Crystal	Space group	Method	Remark	E_f [eV/atom]	lab value
Ti2SSeTe2	P3m1	DFT-HSE06	doubtful: it includes the strain energy of another functional's geometry	-1.1	-
rock-salt gallium nitride	Fm-3m	vdW-DF3-opt2	-	-0.1	GaN (P63mc): formation enthalpy = -160 kJ/mol, or -0.85 eV/atom
In4As3Bi	P-43m	GAM	-	0.0	-
LaYPtRh	Amm2	AM05	-	-0.9	-
ordered InP0.25As0.25Sb0.5	P-4m2	SCAN+rVV10	-	-0.2	-
Li2BeSiSe4	I-4	TM	-	-0.9	-
Sr2AgSi	Amm2	DFT-PBEsol	-	-0.3	-
Mg2AuN	R3m	DFT-HSE06	doubtful: it includes the strain energy of another functional's geometry	-0.6	-
BaAg2ZnSn	Imm2	PET-OMat-S (machine-learned potential)	-	-0.3	-
ordered Sn3.5Si2.5C	R3m	SevenNet-l3i5 (machine-learned potential)	doubtful: it relaxed to a cell whose proportions differ from the given one's by over 8%	0.4	-
SrBaSi	P42/mmc	DFT-HSE06	doubtful: it includes the strain energy of another functional's geometry	-0.3	-
BaAu2BAs	I4mm	r2SCAN+D3(BJ)	-	-0.3	-
MgGdPtGe2	I-4m2	SevenNet-l3i5 (machine-learned potential)	-	-0.8	-
GdIr3Pt2	P6/mmm	DFT-PBEsol	-	-0.4	-
MnHfO3	R-3	DFT-HSE06	-	-2.9	-
Sr3Lu4O9	R32	MS0	doubtful: it includes the strain energy of another functional's geometry	-3.4	-